Computed values

When La2Al3Ga (Pmm2, #25) (on the lattice of La2Al3Si) is calculated with OFR2 (remark: doubtful), the density of states within about 0.2 eV of the Fermi level is 0.614 states/eV per atom.